PBEsol on HSE06 geometries gives N on Si's site next to Zn on Si's site in diamond cubic Si (space group Fd-3m) (charge 0, spin 1/2, about Cs symmetry, nucleus: Si with 4 Si at 2.36 to 2.38 Å, 3.86 Å from the atom with the most spin, mean of 2 alike) (remark: the isotropic part lacks core polarization) an A_iso(²⁹Si) of -8.99 MHz and an anisotropic ²⁹Si hyperfine constant b (A∥ = a + 2b) of -3.53 MHz.